Simulation summary

- PtCu3Al (space group R3m), neutral Pt vacancy, 35-atom cell: r2SCAN+SOC density of states within about 0.4 eV of the Fermi level 0.389 states/eV per atom
- CSe5Y6 (space group C2/m): r²SCAN density of states within about 0.4 eV of the Fermi level 0.394 states/eV per atom
- MgSc4Zr (space group P4/mmm), niobium on the scandium site (next to 8 Sc and 4 Zr), sublattice concentration 1/16: MS-B86bl density of states within about 0.4 eV of the Fermi level 1.329 states/eV per atom
- AuCuNi3Sn2 (space group P1): HSE06 density of states within about 0.4 eV of the Fermi level 0.427 states/eV per atom